DFT results

Calculations on InFe$_{2}$La$_{2}$ (P4/mbm, No. 127) with DFT (r2SCAN) yield a formation energy of -0.05 eV per atom. Calculations on Ir$_{5}$Ba$_{2}$B$_{4}$ (Fmmm, No. 69) with DFT (r2SCAN) yield a formation energy of -0.54 eV per atom.